formula & system & functional & remark & result \\
\hline
surface reaction TiHCl_ads → TiCl_ads + H_ads on TiN(100), N/Ti termination & - & rev-vdW-DF2 & this method puts whole depositions too far uphill & reaction energy (each species adsorbed separately) 1.38 eV \\
one Ru atom on free-standing monolayer 1H-MoS2 with O in place of both S atoms of one column & - & r2SCAN+rVV10 & this method missed its lab check & energy relative to the free atom (at the transition state for passing through) 0.18 eV; energy relative to bulk Ru (at the transition state for passing through) 6.86 eV; energy relative to an adatom on the pristine sheet (at the transition state for passing through) 3.04 eV \\
corundum (Al$_2$O$_3$) & carbon-for-aluminum substitution paired with a zinc-for-aluminum substitution, charge +2, C1 symmetry, local vibrational mode: the highest of 3, mainly a stretch of O-C & RPBE at r2SCAN's lattice & its lab check passed, but had no case like this & harmonic wavenumber 1420 cm-1 \\
α-GaN & fluorine-for-nitrogen substitution paired with a fluorine-for-nitrogen substitution, charge 0, atom: F with 3 Ga at 1.92 to 2.35 Å and 1 F at 2.46 Å, part of the defect & HSE06 ΔSCF on r2SCAN geometries & such values missed their lab check, which had only other elements & core-level F 1s binding-energy shift (relative to F on N's site at charge +2) -1.88 eV \\
gallium zinc oxide (amorphous, 5 Ga per 1 Zn) & O atom (neighbours Ga at 1.88 Å (which has 4 O), Ga at 1.92 Å (3 O), Ga at 1.92 Å (5 O); 2.74 Å from the defect) at an O vacancy (charge +1; the missing O was bonded to 2 Ga and 1 Zn; nearest metals Ga at 1.6 Å, Zn at 2.0 Å, Ga at 2.5 Å, Ga at 2.8 Å and Ga at 3.2 Å) & LAK on r2SCAN geometries & not checked against measurements; a learned potential made the glass; this form is never the stable one in HSE06 & isotropic ¹⁷O hyperfine coupling -77.7 MHz; principal ¹⁷O hyperfine value (smallest in size) -67.3 MHz; principal ¹⁷O hyperfine value (middle in size) -67.5 MHz; principal ¹⁷O hyperfine value (largest in size) -98.3 MHz \\
amorphous SiO$_2$ surface with an OH density of 4.1 nm⁻² & reaction C3H9OSi* + H* → C3H10OSi at a full inhibitor layer of hexamethyldisilazane (bound by SiMe3(NHSiMe3) + H* → SiC3H9* + SiC3H11N; 2.8 per nm²), surface cell area 1.45 nm² & transition-state theory on ωB97M-V//r2SCAN+rVV10 & r2SCAN+rVV10 missed its lab check on layers' densities and losses; a lower path may exist; an unconfirmed saddle; one patch of a glass that a learned potential made; the slab has a lower form; with estimated vibrations & Arrhenius activation energy of the forward reaction (250 °C) 1.56 eV; log10 of the rate constant of the forward reaction in s⁻¹ (250 °C) -1.6; log10 of the reverse rate constant in s⁻¹ (250 °C) 10.8 \\
first transition state in the aqueous oxidation of the Ge-Si bond of GeH(SiH3)(OH)-SiH3 (a cluster model of SiGe) by peracetic acid & 3 further explicit waters, etchant at 1 mol/L, multistep oxidation; at this point: Si-O forms & ωB97M-V/SMD//B3LYP-D4 & - & Ge-Si Wiberg bond order (bond to the leaving group) 0.97; intrinsic atomic orbital charge on the central Ge 0.46 e; intrinsic atomic orbital charge on the leaving Si 0.45 e \\
diamond cubic Si & fluorine interstitial paired with an oxygen interstitial, charge 0, spin 1/2, about Cs symmetry, nucleus: F with 1 Si at 1.63 Å, part of the defect, 2.4 Å from the atom with the most spin & r2SCAN on HSE06 geometries & this charge is never the stable one; in a test radical the isotropic part was over 25% off the all-electron value & isotropic ¹⁹F hyperfine coupling a 250 MHz; axial ¹⁹F hyperfine coupling b (A∥ = a + 2b) 30.5 MHz \\